First-principles data

r²SCAN+rVV10 predicts that K2PuI4Br2 (space group C2/m) has a distance to the convex hull of 47 meV/atom, a cohesive energy of 3.11 eV atom⁻¹, a ρ of 4.60 g/cm³ and a formation energy per atom including spin-orbit coupling of -1.520 eV atom⁻¹.